Relaxed structures from a DFT study of the aqueous oxidation of the Si-Si bond of SiF3-SiF3 (a cluster model of silicon) by peracetic acid; 3 further explicit waters, multistep oxidation

They can include metastable forms and fragments. Learned potentials proposed many of the starting structures.

The reactants' complex (2 C, 6 F, 10 H, 6 O and 2 Si atoms, singlet), relaxed in B3LYP-D4 in a continuum of water:
26
pbc="F F F"
F -1.654 -2.579 0.521
Si -1.183 -1.377 1.478
F -1.548 -1.945 2.93
F -2.213 -0.208 1.136
Si 1.073 -1.031 1.204
F 1.89 -1.47 2.507
F 1.603 0.412 0.788
F 1.654 -2.007 0.07
O -0.552 -0.185 -1.096
O 0.507 -0.26 -2.056
C 0.507 -1.438 -2.722
C 1.681 -1.502 -3.653
O -0.324 -2.301 -2.548
O -0.673 2.367 -0.753
O -0.876 2.91 1.952
O -0.179 0.462 2.899
H -0.614 0.828 -0.976
H 2.42 -2.192 -3.214
H 1.347 -1.92 -4.613
H 2.146 -0.52 -3.801
H -1.43 2.777 -1.199
H -0.776 2.591 0.203
H -1.767 3.195 2.213
H -0.292 3.638 2.223
H -0.441 1.383 2.649
H -0.305 0.372 3.856

The products' complex (2 C, 6 F, 10 H, 6 O and 2 Si atoms, singlet), relaxed in B3LYP-D4 in a continuum of water:
26
pbc="F F F"
F 1.29 -2.178 -0.999
Si 1.019 -0.935 -1.954
F 1.914 -1.183 -3.246
F -0.488 -1.084 -2.441
Si 2.364 1.392 -0.356
F 3.189 2.309 0.771
F 3.612 0.3 -0.525
F 2.843 2.339 -1.631
O 1.258 0.459 -1.285
O -0.799 -0.388 0.846
C -1.756 0.375 0.344
C -3.112 -0.237 0.177
O -1.498 1.537 0.033
O 0.901 2.534 -0.054
O 1.749 0.37 1.151
O -1.281 -2.846 1.347
H -1.534 -3.339 0.548
H -3.035 -1.096 -0.508
H -3.467 -0.621 1.146
H -3.817 0.5 -0.222
H -0.029 2.129 0.004
H 1.001 3.171 0.673
H 1.958 0.732 2.029
H 0.791 0.104 1.144
H -2.015 -2.984 1.968
H -1.061 -1.361 1.039

An intermediate (2 C, 6 F, 10 H, 6 O and 2 Si atoms, singlet), relaxed in B3LYP-D4 in a continuum of water:
26
pbc="F F F"
F 0.286 -0.235 -2.397
Si -0.568 -1.381 -1.653
F -0.847 -2.462 -2.812
F -2.002 -0.697 -1.41
Si 0.493 -2.324 0.208
F -0.965 -2.156 1.125
F 1.869 -2.447 -0.775
F 0.425 -3.942 0.4
O -2.057 -0.011 2.346
O -2.565 0.801 1.285
C -1.599 1.43 0.578
C -2.19 2.368 -0.424
O -0.417 1.228 0.772
O 3.174 0.243 0.679
O 1.372 -1.466 1.344
O 1.797 1.786 -0.673
H 3.874 -0.179 0.148
H -3.243 2.136 -0.628
H -1.593 2.324 -1.344
H -2.119 3.387 -0.009
H 1.646 1.404 -1.554
H -1.709 -0.813 1.879
H 2.514 -0.484 0.963
H 0.881 -1.144 2.117
H 2.619 0.925 0.047
H 0.924 1.71 -0.212

An intermediate (2 C, 6 F, 10 H, 6 O and 2 Si atoms, singlet), relaxed in B3LYP-D4 in a continuum of water:
26
pbc="F F F"
F -0.232 3.141 2.684
Si 0.371 2.188 1.524
F 0.751 3.244 0.375
F 1.774 1.718 2.151
Si -1.147 0.445 1.112
F -0.68 -0.137 2.655
F -0.9 -1.022 0.452
F -2.707 0.567 1.552
O -1.327 1.25 -0.436
O -2.185 0.583 -1.396
C -1.488 0.045 -2.413
C -2.404 -0.593 -3.412
O -0.274 0.079 -2.494
O 1.588 0.527 -0.524
O 2.373 -1.643 0.474
O 1.562 -1.708 2.852
H 1.332 -2.611 3.126
H -3.461 -0.46 -3.151
H -2.199 -0.152 -4.399
H -2.161 -1.665 -3.461
H 2.315 1.057 -0.888
H 0.924 0.429 -1.251
H 2.043 -1.68 1.472
H 2.063 -0.742 0.035
H 0.724 -1.2 2.888
H 3.346 -1.662 0.473

An intermediate (2 C, 6 F, 10 H, 6 O and 2 Si atoms, singlet), relaxed in B3LYP-D4 in a continuum of water:
26
pbc="F F F"
F -0.956 -0.301 -2.852
Si -1.049 -1.688 -2.049
F -0.807 -2.808 -3.18
F -2.601 -1.844 -1.672
Si 0.508 -1.911 -0.321
F -0.731 -2.12 0.837
F 1.69 -1.58 -1.478
F 1.104 -3.39 -0.017
O -2.423 -0.021 1.244
O -1.878 0.622 0.088
C -1.146 1.728 0.39
C -0.63 2.361 -0.864
O -0.941 2.097 1.525
O 2.943 0.971 0.006
O 1.141 -0.663 0.653
O 0.389 0.06 2.912
H 3.752 0.552 -0.332
H -0.433 3.424 -0.672
H -1.33 2.233 -1.699
H 0.317 1.862 -1.124
H -0.117 -0.615 3.394
H -1.887 -0.85 1.264
H 1.905 -0.026 0.345
H 0.797 -0.409 1.624
H 2.635 1.546 -0.715
H -0.254 0.768 2.695

An intermediate (2 C, 6 F, 10 H, 6 O and 2 Si atoms, singlet), relaxed in B3LYP-D4 in a continuum of water:
26
pbc="F F F"
F -0.163 1.839 1.305
Si 1.012 0.902 1.955
F 2.061 2.209 2.107
F 0.768 0.786 3.558
Si 2.787 -0.149 0.806
F 4.089 -0.255 1.75
F 3.293 0.711 -0.455
F 2.627 -1.642 0.239
O 0.196 -0.601 1.56
O -1.174 -0.7 2.035
C -2.042 -0.919 1.041
C -3.433 -1.097 1.566
O -1.73 -0.973 -0.138
O 0.404 -0.193 -1.438
O 0.066 2.339 -1.544
O 0.408 -1.41 -3.693
H 1.272 -1.364 -4.136
H -4.093 -0.388 1.045
H -3.762 -2.118 1.317
H -3.487 -0.943 2.65
H 0.281 0.822 -1.55
H -0.365 -0.536 -0.884
H 0.866 2.821 -1.811
H -0.056 2.55 -0.6
H 0.398 -0.655 -2.354
H -0.221 -1.034 -4.33

An intermediate (2 C, 6 F, 10 H, 6 O and 2 Si atoms, singlet), relaxed in B3LYP-D4 in a continuum of water:
26
pbc="F F F"
F -1.51 2.846 2.115
Si -0.397 3.124 0.967
F -1.298 3.722 -0.244
F 0.346 4.455 1.527
Si 0.946 1.265 0.398
F 2.414 2.015 0.675
F 0.864 0.618 1.943
F 0.949 1.667 -1.237
O -0.648 0.346 -0.092
O -1.424 -0.284 0.928
C -0.982 -1.503 1.291
C -1.868 -2.101 2.336
O 0.016 -2.026 0.825
O 1.855 -0.323 -0.08
O -0.733 -0.887 -2.285
O 1.803 -0.912 -2.743
H 0.252 -0.924 -2.567
H -2.78 -1.511 2.491
H -1.295 -2.15 3.275
H -2.12 -3.128 2.034
H 1.979 -0.453 -1.056
H 1.299 -1.095 0.214
H -1.216 -0.355 -2.944
H -0.758 -0.381 -1.37
H 2.117 -0.262 -3.395
H 2.191 -1.763 -3.008

An intermediate (2 C, 6 F, 10 H, 6 O and 2 Si atoms, singlet), relaxed in B3LYP-D4 in a continuum of water:
26
pbc="F F F"
F -1.41 2.698 2.003
Si -0.303 3.085 0.895
F -1.187 3.622 -0.344
F 0.347 4.44 1.492
Si 1.219 1.377 0.377
F 2.681 2.062 0.629
F 1.003 0.718 1.893
F 1.091 1.732 -1.251
O -0.841 0.357 -0.1
O -1.611 -0.381 0.846
C -1.028 -1.521 1.283
C -1.896 -2.2 2.292
O 0.055 -1.918 0.897
O 1.821 -0.258 -0.116
O -0.909 -0.91 -2.269
O 1.843 -0.876 -2.655
H 0.038 -0.933 -2.544
H -2.887 -1.736 2.364
H -1.385 -2.137 3.266
H -1.983 -3.261 2.017
H 1.905 -0.445 -1.107
H 1.242 -0.988 0.257
H -1.377 -0.436 -2.974
H -0.923 -0.167 -1.009
H 2.197 -0.218 -3.275
H 2.299 -1.707 -2.867

An intermediate (2 C, 6 F, 10 H, 6 O and 2 Si atoms, singlet), relaxed in B3LYP-D4 in a continuum of water:
26
pbc="F F F"
F 2.808 0.099 -1.331
Si 1.332 0.552 -2.029
F 2.082 1.37 -3.22
F -0.206 0.92 -2.739
Si 0.906 -1.733 -2.279
F 2.047 -2.498 -3.12
F 0.868 -2.518 -0.876
F -0.46 -2.155 -3.013
O -2.556 0.444 -1.488
O -2.042 -0.598 -0.653
C -1.783 -0.19 0.613
C -1.247 -1.325 1.427
O -1.95 0.952 0.989
O 1.728 0.989 1.749
O -0.281 1.635 3.066
O 0.934 1.4 -0.642
H -1.757 0.671 -2.027
H -0.164 -1.162 1.55
H -1.414 -2.293 0.942
H -1.714 -1.298 2.42
H 0.888 1.239 2.359
H 1.909 0.038 1.862
H 0.065 1.832 -0.62
H -1.015 1.417 2.442
H -0.424 1.077 3.847
H 1.446 1.134 0.77
